formula, symmetry, functional, bulk modulus [GPa]
copper niobate, "I222, no. 23", r2SCAN+U, 170
Be7C2N2, P-4m2, r2SCAN meta-GGA, 202
Li2SmScFe2H12, I-42d, r2SCAN meta-GGA, 81
alpha-ThSi2-type LaSi2, I41/amd, r2SCAN meta-GGA, 82
pyrite-type osmium ditelluride, -, r2SCAN meta-GGA, 140
BaSr3Zn4Sn19, "R3m, no. 160", r2SCAN+rVV10, 46
FePtSb6, Pn-3, r2SCAN meta-GGA, 95
KNaTiCl6, P21, r2SCAN+U+rVV10, 17